First-principles data

Q: What does HSE06 on r²SCAN+rVV10 geometries give for Pca2₁ HfO2 with La on 6.25% and Mo on 3.12% of the cation sites (no applied stress, one SQS realization with cell contents Hf29La2MoO64) (remark: not checked against measurements)?
A: The computed band gap (counting any defect levels) is 3.1 eV.

Q: What does HSE06 on r²SCAN+rVV10 geometries give for anatase TiO2 with 1 Ti replaced by Si in a supercell of 16 formula units (fully relaxed, space group P-4m2) (remark: not checked against measurements)?
A: The computed band gap is 3.5 eV.

Task: estimate the LDA result for 2L WS2 (3R, AbA/BcB) (εxx = εyy = -4%, atomic planes listed from the bottom, A/B/C for anions and a/b/c for cations) (remark: not checked against measurements).
Answer: computed band gap 1.5 eV

Q: What does PBEsol give for P21/c Hf0.5Zr0.5O2 with 12.5% of the cations replaced by Gd, charge-balanced by O vacancies at 3.12% site concentration (in-plane cell vectors of the polar phase's (111) plane scaled by +2% biaxial strain, own orientation of lowest energy, one special quasi-random Hf14Zr14Gd4O62 cell) (remark: not checked against measurements; 4f levels left out)?
A: The computed band gap (counting any defect levels) is 3.6 eV.

Task: estimate the HSE06 on r²SCAN+rVV10 geometries result for HfO2 (polar orthorhombic Pca2₁) doped with Mg on 3.12% of the cation sublattice and charge-balanced by vacancies on 1.56% of O sites ((001) epitaxial film, biaxial strain of 0%, alloy modelled by one Hf31MgO63 SQS, spatially uniform switching where the spacer layers turn polar and the polar layers turn into spacers).
Answer: computed band gap (at the transition state) 5.2 eV

Q: What does HSE06 on r²SCAN+rVV10 geometries give for wurtzite Al0.67Sc0.33N with B on 16.7% of the cation sites ((0001) film at -1% biaxial strain, one quasi-random Al24Sc16B8N48 cell, uniform polarization reversal through the layered hexagonal structure)?
A: The computed band gap (at the transition state) is 2.3 eV.

Q: What does HSE06 on r²SCAN+rVV10 geometries give for rock salt Al0.67Sc0.33N with In on 4.17% of the cation sites (stress-free, one quasi-random Al30Sc16In2N48 cell) (remark: this method missed its lab check)?
A: The computed band gap (counting any defect levels) is 2.6 eV.

Task: estimate the HSE06 on r²SCAN+rVV10 geometries result for Al-doped rutile TiO2 with 2 Al replacing Ti and 1 O vacancy per 8 formula units (lowest-energy config. found, (101) film, ε_biaxial = +2%, SG P1) (remark: not checked against measurements).
Answer: computed band gap 3.8 eV